First-principles data

- bixbyite In2O3 in Ia-3, vacancy of In, charge -2, spin 1/2, on the In site with 6 O at a mean 2.19 Å, about C1 symmetry, nucleus: O with 3 In at 2.20 to 2.28 Å, with the most spin: hybrid DFT (HSE06) (remark: this charge is never the stable one) ¹⁷O principal hyperfine coupling constant (smallest in magnitude) 74.5 MHz, intermediate-magnitude principal value of the ¹⁷O hyperfine tensor 75.4 MHz, ¹⁷O principal hyperfine coupling constant (largest in magnitude) -300 MHz, A_iso^core(¹⁷O) 109 MHz
- low quartz (SiO₂), interstitial H complexed with As at the Si position, charge -1, spin 1/2, about C1 symmetry, nucleus: O with 1 Si at 1.58 Å and 1 As at 1.92 Å, 1.92 Å from the atom with the most spin: hybrid DFT (HSE06) (remark: this charge is never the stable one) ¹⁷O principal hyperfine coupling constant (smallest in magnitude) -0.13 MHz, intermediate-magnitude principal value of the ¹⁷O hyperfine tensor 1.27 MHz, ¹⁷O principal hyperfine coupling constant (largest in magnitude) -42.6 MHz, A_iso^core(¹⁷O) 11.1 MHz
- monoclinic HfO₂ in P2₁/c, #14, interstitial Ti, charge -1, spin 1/2, about C1 symmetry, nucleus: O with 4 Hf at 2.10 to 2.25 Å, 3.24 Å from the atom with the most spin: hybrid DFT (HSE06) ¹⁷O principal hyperfine coupling constant (smallest in magnitude) -12.8 MHz, intermediate-magnitude principal value of the ¹⁷O hyperfine tensor -12.9 MHz, ¹⁷O principal hyperfine coupling constant (largest in magnitude) -23.6 MHz, A_iso^core(¹⁷O) 2.25 MHz
- alpha-Al₂O₃ in R3̄c, #167, vacancy on the O sublattice complexed with Cl at the O position, charge 0, spin 1/2, about C1 symmetry, nucleus: O with 3 Al at 1.78 to 1.86 Å, 2.56 Å from the atom with the most spin: hybrid DFT (HSE06) ¹⁷O principal hyperfine coupling constant (smallest in magnitude) -65.4 MHz, intermediate-magnitude principal value of the ¹⁷O hyperfine tensor -65.5 MHz, ¹⁷O principal hyperfine coupling constant (largest in magnitude) -88.1 MHz, A_iso^core(¹⁷O) 4.96 MHz
- β-Ga2O3 in C2/m, interstitial O next to interstitial O, charge -1, spin 1/2, about Ci symmetry, nucleus: O with 4 Ga at 1.98 to 2.13 Å, 2.34 Å from the atom with the most spin, mean of 2 alike: hybrid DFT (HSE06) (remark: this charge is never the stable one) ¹⁷O principal hyperfine coupling constant (smallest in magnitude) -9.43 MHz, intermediate-magnitude principal value of the ¹⁷O hyperfine tensor -9.57 MHz, ¹⁷O principal hyperfine coupling constant (largest in magnitude) -29.3 MHz, A_iso^core(¹⁷O) 5.09 MHz
- wurtzite ZnO in P63mc, C on O's site, charge -1, spin 1/2, about C1 symmetry, nucleus: O with 4 Zn at 1.95 to 2.03 Å, 3.24 Å from the atom with the most spin, mean of 2 alike: hybrid DFT (HSE06) ¹⁷O principal hyperfine coupling constant (smallest in magnitude) -8.45 MHz, intermediate-magnitude principal value of the ¹⁷O hyperfine tensor -8.65 MHz, ¹⁷O principal hyperfine coupling constant (largest in magnitude) -19.1 MHz, A_iso^core(¹⁷O) 2.67 MHz
- monoclinic ZrO2 in P21/c, La on Zr's site, charge +1, spin 1, about C1 symmetry, nucleus: O with 3 Zr at 2.09 to 2.28 Å and 1 O at 2.29 Å, 2.29 Å from the atom with the most spin: hybrid DFT (HSE06) (remark: a lower, rearranged state exists) ¹⁷O principal hyperfine coupling constant (smallest in magnitude) 6.70 MHz, intermediate-magnitude principal value of the ¹⁷O hyperfine tensor 7.28 MHz, ¹⁷O principal hyperfine coupling constant (largest in magnitude) -98.6 MHz, A_iso^core(¹⁷O) 30.3 MHz
- sinoite (Si₂N₂O), vacancy on the O sublattice complexed with a vacancy on the O sublattice, charge -1, spin 1/2, about Cs symmetry, nucleus: O with 2 Si at 1.63 Å, 3.62 Å from the atom with the most spin: hybrid DFT (HSE06) ¹⁷O principal hyperfine coupling constant (smallest in magnitude) -1.68 MHz, intermediate-magnitude principal value of the ¹⁷O hyperfine tensor -1.75 MHz, ¹⁷O principal hyperfine coupling constant (largest in magnitude) -3.25 MHz, A_iso^core(¹⁷O) 0.31 MHz